Calculated properties

Formula	Space group	Case	Theory	Result
STe4Zn5	I-4, tetragonal	temperature: 600, bands: hse06, carriers: electrons, doping: 19	r2SCAN's bands fitted to HSE06's (with spin-orbit coupling)	band-gap energy of the bands employed, from HSE06 with spin-orbit coupling (SOC) 2.13 eV
KY(SeO3)2	Pnma	-	hybrid DFT (HSE06)	theoretical smallest direct band-gap energy Eg,dir 5.71 eV; theoretical band gap in the presence of spin-orbit coupling 5.71 eV
(311) Mo3W surface	Fm-3m, cubic	-	DFT (r2SCAN)	E_vac − EF 3.9 eV
Nd4Rh2Hg5	P2/m	(001) surface	DFT (r2SCAN)	surface energy σ 0.7 J m⁻²
Rh4SnZn3	Im-3m, cubic	-	DFT (r2SCAN)	atomic volume 14 Å^3/atom
(10-11) Co6Ge6Sc surface	P6/mmm, hexagonal	-	DFT (r2SCAN)	E_vac − EF 4.1 eV
magnesium cyanamide (MgCN2)	R-3m, rhombohedral	-	hybrid DFT (HSE06)	phonon thermal conductivity in the direction of highest conductivity at 300 K from HSE06 Boltzmann transport calculations 26.23 W/m-K
GdPdSi3	I4mm, tetragonal	-	r2SCAN+rVV10	ρ_calc 6.70 g/cm³; ΔE vs. competing phases 73 meV per atom; E_coh 5.28 eV atom⁻¹; total DOS at the Fermi energy 0.29 per eV per atom
Ir3SiY2	R-3m, rhombohedral	-	r2SCAN with the coupling to phonons	Sommerfeld constant γ from r2SCAN 13.45 mJ/(mol K²)
(111) AlNi4Zr5 surface	P4/m, tetragonal	spin-unpolarized	DFT (r2SCAN)	surface energy σ 2.0 J m⁻²
(011) AsCdGeP surface	I2_12_12_1, orthorhombic	-	DFT (r2SCAN)	surface energy σ 0.7 J m⁻²
Na6TeO6	P21/c	-	DFT (r2SCAN)	formation energy -1.6 eV atom⁻¹